1. Ba2CO3F2 in Pbcn, 300 K: DFT (r2SCAN) median heat-carrier lifetime 5.4 ps
2. calcium metavanadate in C2/c, 300 K: DFT (r2SCAN) median τ of heat-carrying phonons along the direction of lowest κ 3.4 ps